Computed values

With PBE, we obtain for a neutral V_Zn center in rhombohedral ordered Mg0.75Zn0.25O in R-3m (32-atom host supercell) a net spin magnetization integrated over the cell of 2 Bohr magnetons and a largest single-site spin moment (m_max) of 0.223 Bohr magnetons.
Calculations on a La_Sm center in cubic SmO in Fm-3m (x_La = 25%) with PBEsol yield a net spin magnetization integrated over the cell of 17.66 Bohr magnetons and a largest single-site spin moment (m_max) of 5.469 Bohr magnetons.